First-principles data

## Mg4HfGeO8 [C2/m]
r2SCAN meta-GGA results
formation enthalpy: -2.9 eV per atom

## triclinic XeN2O4F2 [P-1]
HSE06+D3(BJ) results
formation enthalpy: -0.3 eV per atom

## orthorhombic AlKTe2 [Immm]
DFT (PBEsol) results
formation enthalpy: -0.7 eV per atom

## orthorhombic Sc2SSe2 [Immm]
DFT (PBEsol) results
calculated minimum vertical band gap: 0.869 eV